crystal; space group; theory; result
La2Si3; Cmcm; r2SCAN meta-GGA; "nearest-neighbour spacing d(Si–Si) 2.35 Å; La–Si nearest-neighbor distance 3.12 Å"
SrSnO3; R-3; r2SCAN meta-GGA; "O-site V_zz 5.84 ×10²¹ V/m²; electric field gradient asymmetry η at the oxygen nucleus 0.83; O NQCC (absolute value) 3.61 MHz; highest NQR transition frequency for O 0.982 MHz"